Calculated properties

According to PBEsol, Be3Cd5S8 (space group R3m) (remark: without LO-TO splitting) has a top optical phonon of 629 cm-1.

At the vdW-DF2 level, Cs3SO4Cl (space group P-43m) shows a shear modulus (Hill average) of 10.36 GPa, a Young's modulus (Hill average) of 27.54 GPa, an elastic constant C11 of 57.16 GPa, an elastic constant C12 of 11.72 GPa and an elastic constant C44 of 5.74 GPa.

According to HSE12s, Na2TlPSe4 (space group I-42m) has a lowest optical phonon at the zone centre (negative if imaginary) of 25.44 cm⁻¹.

According to r²SCAN, WCo2GeSi2 (space group P4mm) has a volume of 12.1 Å³/atom.